According to PBE, a sheet of MoReS4 (+1.6% biaxial strain in its plane) has a lowest optical-branch frequency at the BZ center (negative for an imaginary mode) of 121.6 cm-1.

At the PBE level, anatase titanium(IV) oxide (+2% uniaxial strain along [001]) shows a lowest optical-branch frequency at the BZ center (negative for an imaginary mode) of 129.4 cm-1.

At the PET-MAD-S 1.6 (machine-learned potential) level, a two-dimensional (2D) nanosheet of butter of arsenic shows a lowest optical-branch frequency at the BZ center (negative for an imaginary mode) of -155.1 cm-1.

According to Stillinger-Weber (force field), Hg2SeTe (R3m) (on the lattice of Cd2SeTe) has a lowest optical-branch frequency at the BZ center (negative for an imaginary mode) of 41.25 cm-1.

At the MACE-MPA-0 (machine-learned potential) level, CuAu-ordered Ga2SbAs (P-4m2) (-0.8% biaxial strain in the (110) plane) shows a lowest optical-branch frequency at the BZ center (negative for an imaginary mode) of 62.99 cm-1.

According to PET-OMat-S (machine-learned potential), In2GaPSb2 (Imm2, orthorhombic) (+1.8% shear strain between [100] and [001]) has a lowest optical-branch frequency at the BZ center (negative for an imaginary mode) of 42.54 cm-1.

According to PBEsol, L10 NiFe (P4/mmm) has a lowest optical-branch frequency at the BZ center (negative for an imaginary mode) of 212.5 cm-1.

At the r²SCAN level, Ta2NbN3 (tantalum niobium nitride) (R32, rhombohedral) (remark: doubtful: differences from other cells or methods may come from unequal k-meshes, smearings or other settings) shows a lowest optical-branch frequency at the BZ center (negative for an imaginary mode) of 220.1 cm-1.

According to PET-OMat-S (machine-learned potential), HfZr2N3 (hafnium zirconium nitride) (P-3m1, trigonal) has a lowest optical-branch frequency at the BZ center (negative for an imaginary mode) of 111.3 cm-1.

According to r2SCAN+rVV10, GeBi4Te7 (P-3m1, trigonal) has a lowest optical-branch frequency at the BZ center (negative for an imaginary mode) of 11.59 cm-1.

According to GFN1-xTB (tight binding), ordered Sn0.3Ge0.4Si0.3 (R3m, rhombohedral) has a lowest optical-branch frequency at the BZ center (negative for an imaginary mode) of 20.60 cm-1.

At the PET-MAD-S 1.6 (machine-learned potential) level, AgCu2Sn (Fm-3m) shows a lowest optical-branch frequency at the BZ center (negative for an imaginary mode) of 100.6 cm-1.

At the PBE level, NbAs (I41md) shows a lowest optical-branch frequency at the BZ center (negative for an imaginary mode) of 144.1 cm-1.

According to rev-vdW-DF2, HfSSe (P3m1) (-3% biaxial strain in the (0001) plane) has a lowest optical-branch frequency at the BZ center (negative for an imaginary mode) of 102.8 cm-1.

At the PBEsol level, K5CuSb2 (R-3m) (+2.4% biaxial strain in the (0001) plane) shows a lowest optical-branch frequency at the BZ center (negative for an imaginary mode) of 32.93 cm-1.

According to PBEsol, Al3P2As (P3m1, trigonal) (-1.2% biaxial strain in the (0001) plane) has a lowest optical-branch frequency at the BZ center (negative for an imaginary mode) of 72.90 cm-1 and an ε∞ (isotropic average) of 8.679.

At the MACE-MPA-0 (machine-learned potential) level, ZnCdSn2O6 (R3) shows a lowest optical-branch frequency at the BZ center (negative for an imaginary mode) of 101.2 cm-1.

According to PBE+D3(BJ), zirconium chloride (P2/c, monoclinic) (-1.2% biaxial strain in the (010) plane) has a lowest optical-branch frequency at the BZ center (negative for an imaginary mode) of 45.29 cm-1, an ε∞ (isotropic average) of 3.421 and a long-wavelength refractive index n∞ averaged over polarisation directions of 1.850.

At the Stillinger-Weber (force field) level, zinc telluride (+2.4% biaxial strain in the (001) plane, other dimensions held) shows a lowest optical-branch frequency at the BZ center (negative for an imaginary mode) of 266.6 cm-1.

According to rev-vdW-DF2, BiSbS3 (R3m, rhombohedral) has a lowest optical-branch frequency at the BZ center (negative for an imaginary mode) of 47.49 cm-1.

According to PET-OMAD-S (machine-learned potential), intermetallic PtAu (P-6m2, hexagonal) (+2.25% biaxial strain in the (0001) plane) has a lowest optical-branch frequency at the BZ center (negative for an imaginary mode) of 50.34 cm-1.

According to PBEsol, ordered In0.5Ga0.5P0.5Sb0.5 (R3m, rhombohedral) (-1% biaxial strain in the (0001) plane) has a lowest optical-branch frequency at the BZ center (negative for an imaginary mode) of 28.56 cm-1.

According to SevenNet-l3i5 (machine-learned potential), LiNi2Si (lithium nickel silicide) (P63/mmc, hexagonal) has a lowest optical-branch frequency at the BZ center (negative for an imaginary mode) of 89.34 cm-1.

According to PBEsol, defect chalcopyrite HgGa2Se4 (I-4) (-1.5% uniaxial strain along [001]) has a lowest optical-branch frequency at the BZ center (negative for an imaginary mode) of 49.45 cm-1.